Computed values

| formula | system | method | remark | Ru-H distance at the transition state (a bond that the reaction forms) [Å] | Ru-C distance at the transition state (a bond that the reaction breaks) [Å] | lower bound on the transition state's imaginary frequency [cm-1] |
|---|---|---|---|---|---|---|
| amorphous SiO2 with 4.1 OH per nm², carrying the product of Ru(chd)(CO)3 → Ru(chd)(CO)2* + CO | reaction Ru(chd)(CO)2* + H2 → Ru(chd)(CO)(H2)* + CO (with the co-reactant's H-H bond parted), 1.45 nm² cell | r2SCAN+rVV10 | one patch of a glass that a learned potential made; the precursor's own reaction is doubtful; the slab has a lower form | 1.55 | 2.77 | 122 |